harmonic transition-state theory on optB88-vdW//rev-vdW-DF2 run on bond-breaking step Ir(CH2CHCH2)3* → Ir(CH2CHCH2)2(CH2CHCH)* + H* on hydrogen-precovered iridium (211), 5.5 H nm⁻², simulation cell of 1.82 nm² in the surface plane (remark: the same calculation in rev-vdW-DF2 missed its lab check on clean surfaces' barriers; the barrier may be too high, as the path starts above the reactants' lowest state; any barrier to entering the layer is left out; may be too fast, as any rise to the separated fragments isn't counted) finished: log10 of the reactive sticking coefficient at 300 °C, neglecting site blocking by the layer = 0.0
harmonic transition-state theory on rev-vdW-DF2 run on (CH3)2NNH2(a) → N(CH3)2(a) + NH2(a) on iodine-precovered molybdenum (110) at 5.3 I nm⁻², simulation cell of 1.12 nm² in the surface plane (remark: this method missed its lab check on clean surfaces' barriers; the barrier may be too high, as the path starts above the reactants' lowest state; the layer rearranges into a higher form than its reference, and a lower one may exist; any barrier to entering the layer is left out; may be too fast, as any rise to the separated fragments isn't counted) finished: log10 of the reactive sticking coefficient at 300 °C, neglecting site blocking by the layer = -3.9
harmonic transition-state theory on optB88-vdW//rev-vdW-DF2 run on dehydrogenation of the ethyl ligand, Ru(C2H5)Cp(CO)2* → Ru(C2H4)Cp(CO)2* + H*, on Ru(0001) bearing 5.0 C2H5 per nm², simulation cell of 1.59 nm² in the surface plane (remark: the same calculation in rev-vdW-DF2 missed its lab check on clean surfaces' barriers; the layer rearranges into a higher form than its reference, and a lower one may exist; the search may have missed a lower arrangement of the layer; any barrier to entering the layer is left out; may be too fast, as any rise to the separated fragments isn't counted) finished: log10 of the reactive sticking coefficient at 300 °C, neglecting site blocking by the layer = -5.9
harmonic transition-state theory on r2SCAN+rVV10//rev-vdW-DF2 run on *CH3CH2I → *C2H5 + *I on Rh(111) predosed with chlorine to 6.0 atoms nm⁻², simulation cell of 1.01 nm² in the surface plane (remark: the same calculation in rev-vdW-DF2 missed its lab check on clean surfaces' barriers; any barrier to entering the layer is left out; the slab's lower magnetic state isn't used) finished: log10 of the reactive sticking coefficient at 300 °C, neglecting site blocking by the layer = -2.0